Computed values

| compound | system | theory | remark | result |
|---|---|---|---|---|
| amorphous Ga-Zn oxide (Ga:Zn = 5:1) | O atom (bonded to 2 Ga and 1 Zn; 3.86 Å from the defect) at an O vacancy with one H 3.9 Å away (charge +1; as H on metal; the missing O was bonded to 3 Ga; the metals nearest to the vacant site are Ga at 1.8 Å, Ga at 2.1 Å, Ga at 2.4 Å, Ga at 2.9 Å and Ga at 3.2 Å) | HSE06 on r²SCAN geometries | such values missed their lab check; a learned potential made the glass; the sign means little, as η is near 1 | nuclear quadrupole coupling constant C_Q of ¹⁷O -5.31 MHz |
| amorphous In-Ga-Zn oxide (In:Ga:Zn = 3:2:1) | O atom (of a hydroxyl; neighbours Ga at 2.04 Å (which has 5 O), In at 2.19 Å (6 O), In at 2.27 Å (4 O); H at 0.983 Å; 0.98 Å from the defect) at interstitial H (charge -1; as a hydroxyl; nearest metals Ga at 2.5 Å, Ga at 2.6 Å, Ga at 2.6 Å, In at 2.8 Å and In at 2.8 Å) | DFT (r2SCAN) | such values missed their lab check; a learned potential made the glass; it may ionize in a larger cell; metals trap two of the electrons, and in HSE06 such forms are almost never as stable as charge +1; includes a lasting rearrangement of the glass | nuclear quadrupole coupling constant C_Q of ¹⁷O -5.06 MHz; electric field gradient asymmetry parameter 0.39 |